Calculated properties

single Al atom on freestanding pristine monolayer HfS2 in the 1T phase, at the relaxed adatom position by r²SCAN+rVV10 (remark: the spin state depends on the k-mesh) -> Hirshfeld atomic spin moment, Al 0.00 μB, N↑ − N↓ 1 μB